Simulation summary

* ordered Zn0.5Hg0.5S0.5Se0.5 [P3m1], (10-10) plane strained biaxially by -1.5%: MACE-MPA-0+D3(BJ) (machine-learned potential) wavenumber of the lowest-lying optical phonon at the Brillouin zone centre (negative if imaginary) 29.80 1/cm
* Mn2Fe5Ni [Imm2]: MACE-MPA-0 (machine-learned potential) wavenumber of the lowest-lying optical phonon at the Brillouin zone centre (negative if imaginary) 89.28 1/cm
* ordered Cs0.5K0.5PbAs [P3m1]: PET-OMat-S+D3(BJ) (machine-learned potential) wavenumber of the lowest-lying optical phonon at the Brillouin zone centre (negative if imaginary) 29.55 1/cm
* CdRhTe [F-43m]: r2SCAN meta-GGA wavenumber of the lowest-lying optical phonon at the Brillouin zone centre (negative if imaginary) 114.3 1/cm
* Zn8S6TeSe [Pm]: SevenNet-0 (machine-learned potential) wavenumber of the lowest-lying optical phonon at the Brillouin zone centre (negative if imaginary) 58.54 1/cm
* CdSbS2Cl [C2/m]: MACE-MPA-0 (machine-learned potential) wavenumber of the lowest-lying optical phonon at the Brillouin zone centre (negative if imaginary) 36.62 1/cm
* C6H16Cu2N2O12 [P-1], at 0.5 GPa: MACE-MPA-0+D3(BJ) (machine-learned potential) wavenumber of the lowest-lying optical phonon at the Brillouin zone centre (negative if imaginary) 55.34 1/cm
* Fe2Au6Li [C2/m]: MACE-MPA-0 (machine-learned potential) wavenumber of the lowest-lying optical phonon at the Brillouin zone centre (negative if imaginary) 49.02 1/cm
* Ni2AuIn2 [P3m1]: GGA-PBEsol wavenumber of the lowest-lying optical phonon at the Brillouin zone centre (negative if imaginary) 87.41 1/cm
* CdSn4Se5 [I4/m]: r2SCAN meta-GGA wavenumber of the lowest-lying optical phonon at the Brillouin zone centre (negative if imaginary) -44.14 1/cm
* Hf4TiS5Se5 [P3m1]: SevenNet-0+D3(BJ) (machine-learned potential) wavenumber of the lowest-lying optical phonon at the Brillouin zone centre (negative if imaginary) 14.56 1/cm
* ordered Cd0.25Zn0.75S0.75Te0.25 [R3m]: DFT-LDA wavenumber of the lowest-lying optical phonon at the Brillouin zone centre (negative if imaginary) 56.44 1/cm
* ordered In0.5Al0.5P0.5Sb0.5 [P21/m]: GGA-PBEsol wavenumber of the lowest-lying optical phonon at the Brillouin zone centre (negative if imaginary) 23.53 1/cm
* TiNiGe4 [F222]: MACE-MPA-0 (machine-learned potential) wavenumber of the lowest-lying optical phonon at the Brillouin zone centre (negative if imaginary) -50.86 1/cm
* Ru2NiCu5 [P3m1]: PET-OMat-S (machine-learned potential) wavenumber of the lowest-lying optical phonon at the Brillouin zone centre (negative if imaginary) 41.21 1/cm
* K3Cl2Br [P-3m1]: GGA-PBEsol wavenumber of the lowest-lying optical phonon at the Brillouin zone centre (negative if imaginary) 64.25 1/cm, average electronic part of the relative permittivity 2.470, direction-averaged n(0) 1.571, n_e − n_o -0.003
* V5S2 [I4/mmm]: rVV10 wavenumber of the lowest-lying optical phonon at the Brillouin zone centre (negative if imaginary) 39.78 1/cm
* Mg3SeTe2 [P-3m1]: GGA-PBEsol wavenumber of the lowest-lying optical phonon at the Brillouin zone centre (negative if imaginary) 64.87 1/cm
* Mo3Ir2Ni [P-6m2]: PET-OMat-S (machine-learned potential) wavenumber of the lowest-lying optical phonon at the Brillouin zone centre (negative if imaginary) 62.61 1/cm
* Nb5Cu3 [P4/mmm]: PET-OMAD-S (machine-learned potential) wavenumber of the lowest-lying optical phonon at the Brillouin zone centre (negative if imaginary) 54.08 1/cm
* PrPtPdAl [P63mc]: PET-OMat-S (machine-learned potential) wavenumber of the lowest-lying optical phonon at the Brillouin zone centre (negative if imaginary) 53.01 1/cm
* TaAuGa2 [P4/mmm]: PET-OMat-S (machine-learned potential) wavenumber of the lowest-lying optical phonon at the Brillouin zone centre (negative if imaginary) 64.42 1/cm
* LiIr2CuO6 [R3]: MACE-MPA-0 (machine-learned potential) wavenumber of the lowest-lying optical phonon at the Brillouin zone centre (negative if imaginary) 78.84 1/cm
* BaZnPb2 [I4/mmm]: MACE-MPA-0 (machine-learned potential) wavenumber of the lowest-lying optical phonon at the Brillouin zone centre (negative if imaginary) -30.33 1/cm
* Zn3PdGa2Al3 [P-62m]: r2SCAN meta-GGA wavenumber of the lowest-lying optical phonon at the Brillouin zone centre (negative if imaginary) 48.41 1/cm
* Ti5Co2 [C2/c]: PET-OMat-S (machine-learned potential) wavenumber of the lowest-lying optical phonon at the Brillouin zone centre (negative if imaginary) 51.61 1/cm
* MnOBr [Pmmn]: rVV10 wavenumber of the lowest-lying optical phonon at the Brillouin zone centre (negative if imaginary) -160.1 1/cm
* Ta2VFe3 [P63/mmc]: MACE-MPA-0 (machine-learned potential) wavenumber of the lowest-lying optical phonon at the Brillouin zone centre (negative if imaginary) 60.30 1/cm
* InCuAl2O4 [P-6m2]: GGA-PBEsol wavenumber of the lowest-lying optical phonon at the Brillouin zone centre (negative if imaginary) 58.23 1/cm
* Zr3Ni4Sb2As2 [I-42m]: MACE-MPA-0 (machine-learned potential) wavenumber of the lowest-lying optical phonon at the Brillouin zone centre (negative if imaginary) 105.3 1/cm
* ordered Mg0.5Zn0.375Cd0.125S [C2]: PET-MAD-S 1.6 (machine-learned potential) wavenumber of the lowest-lying optical phonon at the Brillouin zone centre (negative if imaginary) 63.29 1/cm
* RhCu [I41/amd]: optPBE-vdW wavenumber of the lowest-lying optical phonon at the Brillouin zone centre (negative if imaginary) 148.8 1/cm